Simulation summary

uncovered (0001) face of ruthenium, band of the antisymmetric deformation of CH3 bonded to three Ru (the lower in wavenumber of 2 such; one mode per cell) at the reacting site before the step Me* + H* → CH4 (earlier: CH4 dissociates at a bond to H), cell area 1.0 nm² / r2SCAN+rVV10 (remark: such values missed their lab check in r2SCAN+rVV10) / harmonic vibrational frequency 1295 cm⁻¹ / harmonic frequency with H replaced by D 942 cm⁻¹
β-Si3N4 in P63/m, Cr on Si's site, charge -2, spin 2, about Cs symmetry, nucleus: Si with 4 N at 1.64 to 1.76 Å, 3.08 Å from the atom with the most spin, mean of 2 alike / r2SCAN on HSE06 geometries / Voronoi spin population of the atom 0.022 electrons
the reaction SiHI* → SiI* + H* on C54-TiSi2(111) / non-spin-polarized r2SCAN+rVV10//rev-vdW-DF2 (remark: the same calculation in rev-vdW-DF2 missed its lab check; these minima needn't be the lowest) / E_a (forward, from the last local minimum before the TS) 0.090 eV / E_TS − E(local minimum just after the TS) 0.242 eV
the gas-phase reaction Li(NMe2) → Li + NMe2 / PBE0-D3(BJ) (remark: not checked against measurements) / bond strength as the dissociation enthalpy at T = 298 K 217.5 kJ mol⁻¹ / entropy of reaction at 298 K and 1 bar 125 J/(mol K)
oxygen substituting for nitrogen at the 180-degree domain wall on (21-30) in wurtzite AlN, kinked IDB* (one kink per 2½ cells) advancing by kink motion, +4% biaxial strain in the plane normal to the polar axis, defect charge +1, wall area per defect 83 Å² / HSE06 on r2SCAN+rVV10 geometries (remark: not checked against measurements; uncorrected for its images' field, which can attract the wall) / barrier to the wall stepping through the defect in the more favorable direction 0.518 eV / ΔE‡ of the domain-wall step through the defect, harder direction 0.518 eV / largest overall uphill energy for the domain wall to get past the defect, easier of the two directions 0.758 eV / maximum cumulative energy rise as the domain wall passes the defect, harder direction 0.801 eV
Al(CH3CH(CH2)CH3)(CH3) on the Al-terminated Al3Ta(110) surface / rev-vdW-DF2 / minimum Al(ads)-Al(surf) bond distance 2.61 angstrom / shortest adsorbate-to-substrate Al–Ta bond distance 2.69 angstrom / shortest adsorbate-to-substrate C–Al bond distance 2.21 angstrom / longest Al–C bond in the adsorbed species 2.20 angstrom / carbon–carbon bond length in the adsorbate 1.53 angstrom
monoclinic hafnium dioxide, Ni_Hf center, charge -1, spin 1/2, about C1 symmetry, nucleus: Ni with 6 O at 1.86 to 2.22 Å, part of the defect and with the most spin / r2SCAN on HSE06 geometries (remark: transition-metal guests' couplings missed their lab check; the ground state is unsure; the orbital term is left out, and may be large) / dipolar hyperfine parameter T for ⁶¹Ni (A_∥ = A_iso + 2T) -61.6 MHz
vacancy of Pd in free-standing monolayer PdSe2 (pentagonal) / r2SCAN+rVV10 (remark: not checked against measurements) / neutral-state formation energy with face-centred cubic palladium as the reference phase 2.18 eV / formation energy of the neutral defect under Se-rich conditions 1.67 eV / formation energy of the neutral defect under Pd-rich conditions 2.18 eV
carbon (C) in Fd-3m, cubic, Pd_C center, q = +1, 1 unpaired spin, defect density 1e20 cm⁻³, RTA at 300 K without phonon-carrier scattering / r2SCAN + T-matrix and Boltzmann transport (remark: this method missed its lab check on dopants that give free carriers; leaves out scattering by the defect's spin or reorientation; rough, as its spin state depends on the k-points) / frequency at which the cumulative κ_L reaches 50% of its total 13 THz / phonon mean free path Λ corresponding to a normalized cumulative thermal conductivity of 50% 110 nm
a-InGaZnO4 (low density, 5.53 g/cc), Ga atom (bonded to 4 O; 3.35 Å from the defect) at interstitial H (charge -1; as H on metal; nearest metals Zn at 1.7 Å, In at 1.9 Å, Zn at 3.0 Å, Ga at 3.3 Å and Ga at 3.5 Å) / HSE06 on r2SCAN geometries (remark: such values missed their lab check; a learned potential made the glass; usually not the lowest form at this charge) / C_Q (e²qQ/h) of ⁷¹Ga -22.9 MHz
diamond cubic silicon, (Ga_Si–Fe_i) defect complex, charge +1, spin 2, about Cs symmetry, nucleus: Ga with 4 Si at 2.34 to 2.49 Å and 1 Fe at 2.43 Å, part of the defect, 2.43 Å from the atom with the most spin / HSE06 (remark: the isotropic part lacks core polarization) / gallium-69 contact hyperfine constant -14.9 MHz / ⁶⁹Ga anisotropic hyperfine parameter b (A∥ = a + 2b) -5.21 MHz
cluster of 3 Co atoms on Ta(110), most favorable lying-down configuration / r2SCAN+rVV10 / shortest intracluster Co–Co distance 2.51 angstrom / min. distance to a surface tantalum atom 2.45 angstrom / total Bader charge of the cluster -1.40 e / sum of the Hirshfeld spin moments of the cluster atoms 5.0 μB / E_adh (vs. isolated cluster at its as-adsorbed geometry, positive if bound) 10.60 eV
antipolar orthorhombic (Pbca) ZrO2 with Nb on 12.5% of the cation sites and N on 6.25% of the anion sites, stress-free, one quasi-random Zr28Nb4O60N4 cell / r2SCAN+rVV10 / mean atomic charge of Nb from Bader analysis 2.77 e / mean atomic charge of Zr from Bader analysis 2.68 e / mean atomic charge of N from Bader analysis -1.55 e / mean atomic charge of O from Bader analysis -1.33 e
gaseous ZrI3⁻, triplet, anion of: zirconium triiodide / ωB97X-D3(BJ) (remark: a ground state's spin is unsure) / harmonic vibrational frequency of mode 1 of 6 (ascending order) 23 cm⁻¹ / harmonic vibrational frequency of mode 2 of 6 (ascending order) 37 cm⁻¹ / harmonic vibrational frequency of mode 3 of 6 (ascending order) 43 cm⁻¹ / harmonic vibrational frequency of mode 4 of 6 (ascending order) 136 cm⁻¹ / harmonic vibrational frequency of mode 5 of 6 (ascending order) 201 cm⁻¹ / harmonic vibrational frequency of mode 6 of 6 (ascending order) 237 cm⁻¹
a-In–Ga–Zn–O with cation ratio In:Ga:Zn = 3:1:1, H atom (neighbours In at 1.80 Å (which has 5 O), In at 2.17 Å (5 O); nearest O at 2.46 and 2.72 Å) at interstitial H (charge -1; as H on metal; nearest metals In at 1.8 Å, In at 2.2 Å, Ga at 2.9 Å, In at 3.0 Å and Zn at 3.7 Å) / HSE06 on r2SCAN geometries (remark: such values missed their lab check, which had only other elements; a learned potential made the glass; usually not the lowest form at this charge; includes a lasting rearrangement of the glass) / ²H QCC (C_Q) 0.044 MHz / asymmetry η_Q of the quadrupole coupling tensor 0.37
isolated system of two neutral fluorine atoms, lowest-lying state found, measured from the free-atom dissociation limit / scalar-relativistic MP2 (remark: not checked against measurements; less sure, as one determinant describes the pair poorly) / interaction energy at a separation of 0.45 Å 295.8 eV
reaction W((CH3)3CN)2(CH3NCH2)(N(CH3)2)* → W((CH3)3CN)2(N(CH3)2)* + CH3NCH2* on W(110) / rev-vdW-DF2 (remark: this method puts whole depositions too far uphill) / reaction energy E_rxn, non-interacting separate adsorbates -0.83 eV
Hf0.5Zr0.5O2 (Pca2₁) doped with Ce at 6.25% of the cation sublattice, -1% biaxially strained (111) film, disorder represented by a single Hf15Zr15Ce2O64 SQS, concerted polarization flip, polar and spacer layers exchanging roles / r2SCAN (remark: not checked against measurements) / energy of the switched state referenced to the as-built state, dopants staying on the same sites -0.7 meV per formula unit / spontaneous polarization P_s (half the switched charge along c) 50.8 μC/cm²
4-atom nickel nucleus on clean WC(0001) (W-terminated), most stable isomer not lying flat on the surface / r2SCAN+rVV10 / shortest intracluster Ni–Ni distance 2.34 angstrom / min. distance to a surface tungsten atom 2.44 angstrom / total Bader charge of the cluster -1.04 e / sum of the Hirshfeld spin moments of the cluster atoms 2.0 μB / E_adh (vs. isolated cluster at its as-adsorbed geometry, positive if bound) 10.53 eV
β-gallia in C2/m, monoclinic, Sb_Ga center, Ga_oct site, charge state +2, n_def = 1 × 10²⁰ cm⁻³, scattering by free carriers not included, isotropic average / r2SCAN + T-matrix and Boltzmann transport (remark: this method missed its lab check on dopants that give free carriers) / lattice thermal conductivity κ_L at 300 K in the mass-only approximation for defect scattering 17.8 W/m-K
insertion channel of the gas-phase SiF2 + TaI5 reaction leading to Ta(SiF2I)I4 / r2SCAN-D4//ωB97X-D3(BJ) (remark: the same calculation in ωB97M-V missed its lab check on transition metals' reaction enthalpies; the bond is only partly broken in the product) / enthalpy change from reactants to products at 298 K -130.1 kJ mol⁻¹
Ir(111)-(2×2) with 0.25 ML of O in fcc sites, intact adsorbed BCl3, 0.98 nm⁻² coverage / r2SCAN on r2SCAN+rVV10 geometries (remark: partly dissociated, with a bond stretched by over 18%; a bond of the surface opens) / WF after adsorption 6.19 eV
interstitial H in amorphous In-Ga-Zn oxide (In:Ga:Zn = 2:3:1) / r2SCAN (remark: a learned potential made the glass; not checked against measurements; in r2SCAN it would probably ionise first at some sites) / lowest single-hop barrier, standard deviation over sites (q = -1, H moves among the metals) 0.39 eV
gas-phase reaction InHMe2 → InMe2 + H / ωB97M(2)//PBE0-D3(BJ) (remark: not checked against measurements) / bond strength as the dissociation enthalpy at T = 298 K 298.6 kJ mol⁻¹
Si2ON2 in Cmc21, interstitial Pd / r2SCAN with HSE06 band edges (remark: a lower state may be missing; less sure for a partly filled d or f shell; the host's gap may be too narrow) / ε(1+/0) − E_v 2.55 eV / E_c − ε(1+/0) 4.07 eV / ε(0/2-) − E_v 5.27 eV / E_c − ε(0/2-) 1.35 eV
breaking of the Si-C bond in a cluster model of SiC or SiCO, Si(CH2SiH3)(OH)2-CH2SiH3, through acid hydrolysis with H3O⁺ in water, 3 extra explicit H2O, [etchant] = 1 M, direct route, no adduct / ωB97M-V/C-PCM//B3LYP-D4 (remark: this method missed its lab check; probably too high, as the hydronium must stay beside the bond) / ΔG_RC relative to isolated reactants (T = 25 °C) 27.8 kJ mol⁻¹ / ΔG(TS1) vs. separated reactants (H transfer, 25 °C) 153.7 kJ mol⁻¹ / ΔG of the pre-cleavage intermediate measured from the separated reactants at 25 °C 118.5 kJ mol⁻¹ / product-complex free energy at 25 °C, referenced to the free reactants -37.5 kJ mol⁻¹
HfO2:Si (6.25 cat%) in the monoclinic P21/c phase, -3% biaxial strain relative to the polar phase's (111) plane, lowest-energy orientation for this phase, one Hf30Si2O64 SQS cell / r2SCAN (remark: not checked against measurements; the monoclinic phase is strongly distorted) / shortest cell edge in the pseudocubic setting 4.994 angstrom / second-longest pseudocubic lattice parameter 5.125 angstrom / largest of the three pseudocubic cell lengths 5.343 angstrom
bixbyite indium sesquioxide, (W_In–O_i) defect complex, charge +1, on the In site with 6 O at 2.13 to 2.23 Å, atom: O with 1 W at 1.93 Å and 3 In at 2.27 to 2.40 Å, 1.9 Å from the defect / PBEsol ΔSCF on r2SCAN geometries (remark: such values missed their lab check) / O 1s core-level shift (CLS) referenced to the ideal bulk crystal 0.89 eV
first intermediate in the aqueous cleavage of the Ge-O bond of Ge(OGeH3)(OH)2-OGeH3 (a cluster model of GeO2) by H2O2 (keeping its O-O bond), 3 further explicit waters, etchant at 1 mol/L, associative path; at this point: adduct / ωB97M-V/SMD//B3LYP-D4 / bond order (Wiberg) of the Ge–O linkage to the departing fragment 0.74 / IAO net charge q(Ge) of the central atom 1.71 e / partial charge on the leaving oxygen from intrinsic atomic orbital analysis -0.93 e
unsupported (110) nanosheet comprising 8 cationic layers of t-Hf0.5Zr0.5O2 (P42/nmc), Miller indices referred to a 3.6 × 3.6 × 5.2 Å cell, alternating Hf and Zr planes, 2 H2O adsorbed per 26 Å² cell on each surface / one-shot HSE06 on r2SCAN+rVV10 orbitals and geometries (remark: the same calculation in r2SCAN+rVV10 missed its lab check; it may have no barrier to the lower form; only metastable) / specific surface energy (mean of both faces, relative to the crystal and free H2O at 0 K) -0.13 J/m² / [E(slab + n H2O) − E(bare slab) − n E(H2O)]/n -1.434 eV
gas-phase reaction AlBr3(AsH3) → AlBr3 + AsH3 / CCSD(T)//PBE0-D3(BJ) / bond strength as the dissociation enthalpy at T = 298 K 58.0 kJ mol⁻¹
dissociative electron attachment to gas-phase MoHCl4 yielding MoHCl3⁻ + Cl / ωB97M-V//ωB97X-D3(BJ) (remark: not checked against measurements) / thermochemical threshold at 0 K -0.39 eV